Simulation summary

At the MACE-MPA-0 (machine-learned potential) level, TaNbAsP [Pmm2] (+0.75% biaxial strain in the (001) plane) shows a volume per atom of 17 Å^3/atom.
According to DFT-r2SCAN, NaCl-type ScS (+4.5% biaxial strain in the (111) plane, other dimensions held) has a DOS within ~0.2 eV of E$_{F}$ of 0.576 states/eV per atom, an average Fermi velocity of 6.666 10⁵ m/s, an E$_{strain}$ of 47.10 meV/atom and an average in-plane stress (tensile positive) of 8.812 GPa.